First-principles data

We ran r²SCAN+rVV10 on the reaction Te-O + NH3 → Te-NH2 + H-O of one molecule with one Te-O bond in amorphous TeO2 (at one 1.84 Å bond picked for a low transition state, with the attacked Te bonded to 4 O, and the leaving O to 1 Te, in the product) (remark: a learned potential made the glass; the attacked bond doesn't fully break) and found that its Te(attacked)–O(leaving) distance is 2.02 Å, its distance of the molecule's nitrogen atom from the attacked tellurium atom is 2.09 Å, its distance between the N of the molecule and the transferred H is 2.19 Å and its distance of the transferred hydrogen atom from the leaving oxygen atom is 0.97 Å. We ran r²SCAN ΔSCF on HSE06 geometries on an O atom (bonded to 2 Al at 1.85 to 1.94 Å, 1 Hf at 2.29 Å and 1 Zr at 2.34 Å; 2.4 Å from the defect's centre; 0.3 Å into the amorphous Al2O3 from the interface) at an O vacancy (charge 0; at the interface) in a stack of orthorhombic Hf0.5Zr0.5O2(100) film on an amorphous Al2O3 substrate (remark: atoms' shifts narrowly missed their lab check; one small model of the interface; the alloy is an ordered stand-in) and found that its EB(O 1s, with defect) − EB(O 1s, same atom without defect) is 0.01 eV.